First-principles data

Crystal; Symmetry; System; Method; Result
monoclinic TiAlYO5(100) slab; C2/c; -; r²SCAN; valence band maximum below the vacuum level 6.52 eV
tetragonal AlCuSi2As4; I-4; start: r²SCAN; GW (G0W0 from r²SCAN); calculated energy gap 1.43 eV
monoclinic VPbO3; P21/m; -; r²SCAN+U; min ω_opt(Γ) 50 1/cm
monoclinic Ge2Si2IBr; P2/m; -; rev-vdW-DF2; "density 4.14 g cm⁻³; energy above the convex hull of competing phases 62 meV/atom"
Pt2HgIn3; Pn-3m; -; r²SCAN+rVV10; net magnetic moment μ 0.00 μB per atom
trigonal Zr2CS2; P-3m1; -; r²SCAN+rVV10; net magnetic moment μ 0.00 μB per atom
monoclinic CuCaOI2; C2/m; treated as non-magnetic; r²SCAN+rVV10; calculated energy gap 0.89 eV
hexagonal ordered Ga0.25Al0.75N; P63mc; -; HSE; net magnetic moment μ 0.00 μB per atom
hexagonal Sc3B4S; P-6m2; spin-orbit: if heavy; r²SCAN; "lowest principal value of ρ_e-ph at room temperature from r2SCAN with any correction for spin-orbit interaction 13.53 μΩ cm; ρ_max/ρ_min over directions (r2SCAN, SOC-corrected where applicable) 2.26; r2SCAN Ziman electron-phonon resistivity at 77 K, SOC-corrected where applicable 0.54 μΩ cm; phonon-limited TCR at room temperature 0.521 % per K; Drude relaxation time at room temperature (r2SCAN, with any spin-orbit correction) 17.1 fs; Drude plasma energy at the r2SCAN level, with any correction for the spin-orbit interaction 4.15 eV"
spinel ZnLi2Cl4; -; -; r²SCAN; "shear elastic modulus 18 GPa; Young's modulus 45 GPa"
rhombohedral PtNiO3; R3c; temperature: 300; HSE; "relative contribution of four-phonon processes to the scattering of heat-carrying modes at room temperature, from the Boltzmann transport equation with HSE06 2.3 %; phonon mean-free-path at a normalised accumulated thermal conductivity of 0.5 at room temperature (Peierls–Boltzmann equation, HSE06) 233.3 nm"
tetragonal LaBr2(001) slab; I4/mmm; -; r²SCAN+rVV10; E_vac − E_F 3.84 eV